Simulation summary

With DFT-PBE, we obtain for the (100) face of Ti2Ni2GeSi (Pmn21, No. 31) (5.5 Å thin film) a mean density of states in a window of roughly ±0.2 eV centred on EF of 1.179 states/eV per atom.
Calculations on PdAu7 (Fm-3m, No. 225) with SevenNet-l3i5 (machine-learned potential) yield a ΔHf of -0.04 eV/atom.
With PBE+D3(BJ), we obtain for Br on the Se site (site 2 of 3) in HfSnSSe3 (P3m1, No. 156) (16.7% Br doping) a calculated HOMO-LUMO gap of 0.000 eV.
Calculations on a neutral Se vacancy defect (site 1 of 3) in TiPt2Se6 (P-3m1, No. 164) (supercell of 36 atoms) with PBE+D3(BJ) yield a mean density of states in a window of roughly ±0.4 eV centred on EF of 0.344 states/eV per atom.